First-principles data

compound, space group, case, method, areal ballistic conductance for transport normal to the (001) plane [×10¹⁵ S/m²], areal ballistic conductance for transport normal to the (100) plane [×10¹⁵ S/m²], areal ballistic conductance for transport normal to the (010) plane [×10¹⁵ S/m²], areal ballistic conductance for transport normal to the (110) plane [×10¹⁵ S/m²], areal ballistic conductance for transport normal to the (101) plane [×10¹⁵ S/m²], areal ballistic conductance for transport normal to the (011) plane [×10¹⁵ S/m²]
RuB2, Pmmn, "r2SCAN structure, axes a < c < b", r²SCAN, 0.307, 0.322, 0.479, 0.352, 0.330, 0.405